Computed values

[hybrid DFT (HSE06)] Al4SbAs3 (P-43m): calculated Eg = 1.36 eV
[hybrid DFT (HSE06)] Zn3BeTe4 (P-43m): calculated Eg = 2.78 eV